Computed values

AlIn3BP5 [Cm, No. 8] by SevenNet-0 (machine-learned potential) (remark: doubtful: the cell and its end members may not have kept one structure) → ΔE_mix vs. Cm In4BP5 and Cm Al4BP5 -1.193 meV/atom
Al2In2BP5 [Cm, No. 8] by GFN1-xTB (tight binding) (remark: doubtful: the cell and its end members may not have kept one structure) → ΔE_mix vs. Cm In4BP5 and Cm Al4BP5 -164.8 meV/atom